{"compound": "lithium niobium oxide Li3NbO4", "space_group": "#31", "method": "PBE0", "calculated band gap [eV]": 7.89}
{"compound": "cubic CaSiO3 perovskite", "space_group": "Pm-3m", "method": "HSE06", "calculated least direct gap [eV]": 6.98, "density [g/cm³]": 4.25, "energy above competing phases [meV/atom]": 226, "experimental value": "density 4.25 g/cm³ (perovskite)"}
{"compound": "CsGeBrCl2", "space_group": "#144", "method": "r²SCAN+rVV10", "static permittivity": 11.3}
{"compound": "Nb3As2Se5", "space_group": "#107", "method": "the Wannier-Mott model (on r²SCAN's masses and permittivity)", "radius of the exciton by the Wannier-Mott model [Å]": 30.8, "binding energy of the exciton by the Wannier-Mott model [eV]": 0.012}
{"compound": "platinum hafnium oxide PtHfO4", "space_group": "#65", "method": "r²SCAN", "energy of formation [eV per atom]": -2.16}
{"compound": "Rb2C6H", "space_group": "#166", "method": "PBE", "density [g/cm³]": 2.74, "energy above competing phases [meV/atom]": 19, "cohesive energy [eV/atom]": 5.71, "states at Fermi level [per eV per atom]": 0.27}
{"compound": "HgPt3Se2", "space_group": "R-3m", "method": "r²SCAN+D4", "net moment [μB per atom]": 0.00}
{"compound": "beta-NaGaO2", "method": "the Bethe-Salpeter equation (on r²SCAN's bands)", "binding energy of the lowest singlet exciton by the Bethe-Salpeter equation [eV]": 0.557, "height of the first bright exciton above the lowest singlet [meV]": 0.000, "separation of the lowest singlet from the first that isn't dark [meV]": 0.000, "total oscillator strength of the first bright exciton [per nm³]": 1.24, "best-polarised oscillator strength of the first bright exciton [per nm³]": 3.7, "height of the lowest singlet exciton above the lowest triplet [meV]": 104.9}